- Ni3Ge4(001) (C2/m), 4.7 Å film: r²SCAN calculated energy band gap 0.00 eV
- Sr2In3Bi2(100) (C2/m), 5.6 Å film: GGA-PBEsol calculated energy band gap 0.00 eV
- TiMoSi4 (C2/m): HSE calculated energy band gap 0.00 eV
- Ag3CuAl3(110) (I4mm), 10.5 Å film: r²SCAN calculated energy band gap 0.00 eV
- Sc4HfAl2(10-11) (R-3m), 12.3 Å film: GGA-PBEsol calculated energy band gap 0.00 eV
- LiMgPtSb(110) (F-43m), 4.6 Å film: HSE calculated energy band gap 0.00 eV
- Cu2HfS3 (P21/m): HSE calculated energy band gap 1.51 eV
- SrLaNSe (Pca2_1): sX-LDA calculated energy band gap 2.02 eV
- Ba4InO(001) (I4_1/a), 13.5 Å film: HSE calculated energy band gap 0.00 eV
- VRh5, (010) film, about 11 Å thick: HSE calculated energy band gap 0.00 eV
- SrMg3C8 (Cm): BEEF-vdW calculated energy band gap 2.54 eV
- Nb6Mo5Mn(001) (Immm), 20.2 Å film: vdW-DF3-opt1 calculated energy band gap 0.00 eV